Calculated properties

InBi2O4F [C2/m, no. 12], (010)-oriented surface, thickness t = 5.1 Å by r2SCAN+D3(BJ) -> specific surface energy 1.36 J m⁻²
intermetallic La2Rh2Au [P4/mbm, no. 127], (100)-oriented surface, thickness t = 3.7 Å by HSEsol+SOC (remark: doubtful: it includes the strain energy of another functional's geometry) -> specific surface energy 1.15 J m⁻²
SrCrO4 [I41/a], (001) surface, 6.1 Å film by r2SCAN+rVV10 -> specific surface energy 0.59 J m⁻²
sodium copper zirconium telluride NaCuZrTe3 [Pnma, no. 62], (100)-oriented surface, thickness t = 22.1 Å by SCAN+rVV10 (remark: doubtful: it includes the strain energy of another functional's geometry) -> specific surface energy 0.29 J m⁻²
intermetallic CaMgAl [P-62m, no. 189], (10-10)-oriented surface, thickness t = 20.3 Å by MACE-MPA-0 (machine-learned potential) -> specific surface energy 0.81 J m⁻²
sodium tantalum nitride NaTaN2 [I-42d, no. 122], (110)-oriented surface, thickness t = 11.3 Å by HISS (remark: doubtful: it includes the strain energy of another functional's geometry) -> specific surface energy 2.07 J m⁻²
intermetallic Sc4Au2CuGa [R-3m, no. 166], (11-20)-oriented surface, thickness t = 11.7 Å by HSE12s (remark: doubtful: it includes the strain energy of another functional's geometry) -> specific surface energy 1.28 J m⁻²
MnCoAlB2 [Amm2], (010) surface, 8.7 Å film by HSEsol (remark: doubtful: it includes the strain energy of another functional's geometry) -> specific surface energy 3.37 J m⁻²
Ti4InGeN2 [P-6m2], (11-20) surface, 7.6 Å film by vdW-DF3-opt1 (remark: doubtful: it includes the strain energy of another functional's geometry) -> specific surface energy 2.11 J m⁻²
niobium cobalt arsenide NbCoAs [Pnma, no. 62], (010)-oriented surface, thickness t = 7.4 Å by hybrid DFT (HSE06) (remark: doubtful: it includes the strain energy of another functional's geometry) -> specific surface energy 2.26 J m⁻²
palladium(II) sulfide [P42/mmc, no. 131], (101)-oriented surface, thickness t = 6.0 Å by r2SCAN+rVV10 -> specific surface energy 0.87 J m⁻²
intermetallic MoIr2 [I41/amd, no. 141], (001)-oriented surface, thickness t = 11.5 Å by DFT-PBEsol -> specific surface energy 3.66 J m⁻²